DFT results

[rev-vdW-DF2] clean aluminum (111) surface, ordered monolayer of the carboxylic acid C13H26O2 (R-COOH → RCOO* + ½ H2, R = dodecyl), 3.63 molecules/nm², 1 per cell (remark: this kind of calculation missed its lab check): molecular layer thickness, taken as the vertical distance from the uncoated surface's top atom to the layer's top atom, H not counted = 12.4 angstrom